| Formula | Symmetry | Theory | Remark | net magnetic moment μ [μB/atom] |
|---|---|---|---|---|
| tetragonal LiMgBeAlTe4 | I-4, tetragonal | r2SCAN+rVV10 | - | 0.00 |
| trigonal Cu5Sn4Sb2 | P-3m1, trigonal | DFT (r2SCAN) | - | 0.00 |
| monoclinic copper germanium telluride | Cc, monoclinic | r2SCAN+rVV10 | - | 0.00 |
| monoclinic ordered HgIn2SnSe0.5S5.5 | C2/m, monoclinic | r2SCAN+rVV10 | - | 0.00 |
| rhombohedral AcSc7In8F48 | R-3, rhombohedral | DFT (PBEsol) | - | 0.00 |
| monoclinic CuNi40IrTe32 | Pm, monoclinic | DFT (r2SCAN) | the magnetic order is undecided | 0.00 |
| Bi2Nb5O4 | I4/mmm | r2SCAN+rVV10 | - | 0.00 |
| cubic VW | Pm-3m, cubic | DFT (PBEsol) | - | 0.00 |
| defect pyrochlore CsTaTeO6 | Imma, orthorhombic | hybrid DFT (HSE06) | - | 0.00 |
| monoclinic ThHfO4 | C2/c, monoclinic | DFT (r2SCAN) | - | 0.00 |
| GdGa15As16 | I-43m | HSEsol | - | 0.22 |
| monoclinic ThBi3N | P21/m, monoclinic | r2SCAN+rVV10 | - | 0.00 |
| InClF2 | C2221 | DFT (r2SCAN) | - | 0.00 |
| cubic ordered Na0.25Li0.75MgSb | P-43m, cubic | r2SCAN+rVV10 | - | 0.00 |
| L21 ScCu2In | - | DFT (r2SCAN) | - | 0.00 |
| orthorhombic YWB4 | Cmmm, orthorhombic | r2SCAN+rVV10 | - | 0.00 |
| triclinic ordered Hf0.5Ti0.5V2MoO10 | P1, triclinic | DFT (r2SCAN) | - | 0.00 |
| triclinic PbBi25MnThTe7Se11S3 | P1, triclinic | r2SCAN+rVV10 | the magnetic order is undecided | 0.10 |
| Ca3Ag8PbV16O48 | P422 | r2SCANh | - | 0.00 |
| hexagonal potassium fluoride | P63/mmc, hexagonal | r2SCAN+rVV10 | - | 0.00 |
| monoclinic Mn5Co3B32 | P2/m, monoclinic | DFT (r2SCAN) | the magnetic order is undecided | 0.11 |
| tetragonal Mn2Al3Si | P4mm, tetragonal | DFT (r2SCAN) | the magnetic order is undecided | 0.00 |
| TiW3 | Fm-3m | DFT (PBEsol) | - | 0.00 |
| Na2SnSe3 | Cmc21 | r2SCAN+rVV10 | - | 0.00 |
| hexagonal Sc3ON2 | P63/mmc, hexagonal | DFT (r2SCAN) | - | 0.00 |
| Ti11Ta7Sn9C12 | P31m | DFT (r2SCAN) | - | 0.00 |
| CuSe2O6 | Cc | r2SCAN+U+rVV10 | the magnetic order is undecided | 0.11 |
| monoclinic Ag2ZrO3 | C2/m, monoclinic | DFT (r2SCAN) | - | 0.00 |
| monoclinic Rb3Y18Sn4Se17 | C2/m, monoclinic | DFT (r2SCAN) | - | 0.00 |
| rhombohedral MgMnO3 | R-3, rhombohedral | r2SCAN+U | - | 0.60 |
| tetragonal Al2SnTe | I-42d, tetragonal | r2SCAN+rVV10 | - | 0.00 |
| rhombohedral K3Ir9In3Sn8 | R32, rhombohedral | DFT (r2SCAN) | - | 0.00 |